Simulation summary

ordered PtSe0.25S0.75 (Pm-3m) | r2SCAN (remark: doubtful) | formation energy per atom -0.04 eV/atom
MnRu2Al5 (I4/mmm) | r2SCAN (remark: doubtful: it includes the strain energy of another functional's geometry) | formation energy per atom -0.57 eV/atom
Rh5Co8Ni3 (P3m1) | SevenNet-l3i5 (machine-learned potential) | formation energy per atom 0.04 eV/atom
ordered MnCoSi0.5Ge0.5 (Pmn2_1) | PBEsol | formation energy per atom -0.35 eV/atom
Ti2Co (Fd-3m) | SevenNet-0 (machine-learned potential) | formation energy per atom -0.35 eV/atom
Sr2CaLaTe4 (P2/m) | BEEF-vdW | formation energy per atom -1.67 eV/atom
SrAcO2I (I4mm) | SevenNet-l3i5 (machine-learned potential) | formation energy per atom -2.80 eV/atom
In6GaBi (P4/mmm) | MACE-MPA-0 (machine-learned potential) | formation energy per atom 0.02 eV/atom
SnS (P4/nmm) | HSE06 (remark: doubtful: it includes the strain energy of another functional's geometry) | formation energy per atom -0.35 eV/atom [measured: SnS (Pnma): formation enthalpy -100 kJ/mol (298 K)]
La2RuNi3Si4 (P-4m2) | HSE06 | formation energy per atom -0.87 eV/atom
NdRu2Ge2 (I4/mmm) | HSE06 (remark: doubtful: it includes the strain energy of another functional's geometry) | formation energy per atom -0.82 eV/atom
TaNbN (P-3m1) | MACE-MPA-0 (machine-learned potential) | formation energy per atom -0.85 eV/atom